Computed values

Cs2PdBr4 (space group P4/mmm, no. 123)
functional: optB86b-vdW
remark: the crystal is unstable
reaction energy for loss of bromine as a solid: 0.51 eV per Br atom

vacancy-ordered double perovskite Cs2PdBr6
functional: optB86b-vdW
reaction energy for loss of bromine as a solid: 0.50 eV per Br atom